Calculated properties

bare (100)-oriented germanium surface with asymmetric dimers in a primitive (2×2) pattern, surface Ge atom (bonded to 3 Ge, and to C of the adsorbate; 0.4 Å below the adsorbate-free surface's top heavy atom) beside reacted AlMe3 (split into C2H6Al (on Ge) and CH3 (on Ge)), coverage 0.78 × 10¹⁴ cm⁻² by r2SCAN ΔSCF on r2SCAN+rVV10 geometries (remark: its lab check passed, but had no case like this; a 3p hole stands in for the 3d one; other products may be lower) → Ge 3d5/2 XPS peak position on a binding-energy scale zeroed at the adsorbate-free surface's vacuum level and calibrated with one measured line 33.75 eV, Ge 3d5/2 CLS relative to the substrate component -0.05 eV, initial-state Ge 3d5/2 chemical shift referenced to the substrate signal -0.20 eV, Ge 3d5/2 XPS shift due to final-state effects, measured from the substrate's own peak 0.15 eV